Crystal, System, Method, Remark, "C 1s core ionization energy (relative to the vacuum level of the surface with no adsorbate, calibrated using one experimental peak) [eV]"
(101) facet of SiO2 in the α-cristobalite phase capped with 4.9 OCH3 per nm², "surface C atom (bonded to 3 H, and to C of the adsorbate; 0.4 Å above the adsorbate-free surface's top heavy atom) beside reacted AlMe2Cl (split into CH3AlCl (on O) and C2H6 (with CH3 from the slab, with no bond to the surface)), θ = 0.61 nm⁻²", HSE06 ΔSCF on r²SCAN+rVV10 geometries, "its lab check passed, but had no case like this; other products may be lower", 288.71
hydroxylated m-HfO2(-111) slab with 2.3 singly coordinated and 2.3 bridge-bonded OH groups per nm² of surface, "C atom (in C16H40N4Ta; bonded to 3 H and C; one of 9 alike) of reacted Ta(NtBu)(NEt2)3 (turned into C16H40N4Ta (with H from the slab, on O)), θ = 0.57 nm⁻²", PBEsol ΔSCF on r²SCAN+rVV10 geometries, "its lab check passed, but had no case like this; other products may be lower", 289.84